Simulation summary

[transition-state theory on optB88-vdW//r2SCAN+rVV10] amorphous HfO2 with 6.7 OH per nm², reaction Hf(NEtMe)4 → HfC12H32N4(H)* (in which the surface's O-H bond parts, with what it took from the surface in brackets; Hf(NEtMe)4 = tetrakis(ethylmethylamido)hafnium) at a full inhibitor layer of bis(dimethylamino)dimethylsilane (bound by SiMe2(NMe2)2 + H* → SiC4H12N* + C2H7N; 1.7 per nm²), 1.19 nm² cell, gas at 10 Pa (remark: not checked against measurements; one patch of a glass that a learned potential made; with estimated vibrations): log10 of the rate constant of the reaction from the adsorbed state in s⁻¹ (250 °C) = 6.6, log10 of the forward rate per site in s⁻¹, ignoring the reverse reaction (250 °C) = 1.9